When tetragonal In8PAs7 (space group I-42m) is calculated with GFN1-xTB (tight binding), the volume is 28 Å³/atom.